{"compound": "γ-germanium nitride", "space_group": "Fd-3m, cubic", "system": "rhenium incorporated on the germanium sublattice (ReGe) (6-fold site), 1/12 substitution", "method": "PBEsol", "remark": "doubtful: the moment doesn't fit the electron count, so bands are partly filled on this k-mesh", "cell spin magnetic moment [μB]": 2.291, "largest local spin magnetic moment μ_spin [μB]": 1.161}
{"compound": "BaB2HfO6", "space_group": "R-3, rhombohedral", "system": "scandium incorporated on the hafnium sublattice (ScHf), 1/4 substitution", "method": "vdW-DF2", "remark": "doubtful: the moment doesn't fit the electron count, so bands are partly filled on this k-mesh", "cell spin magnetic moment [μB]": 0.848, "largest local spin magnetic moment μ_spin [μB]": 0.068}
{"compound": "K2CaMgAs2", "space_group": "P-4m2, tetragonal", "system": "tin incorporated on the arsenic sublattice (SnAs), 1/8 substitution", "method": "PBEsol", "cell spin magnetic moment [μB]": 1, "largest local spin magnetic moment μ_spin [μB]": 0.335}
{"compound": "K3BP2", "space_group": "C2/c, monoclinic", "system": "neutral phosphorus monovacancy (VP), 24-site supercell", "method": "PBEsol", "cell spin magnetic moment [μB]": 1, "largest local spin magnetic moment μ_spin [μB]": 0.109}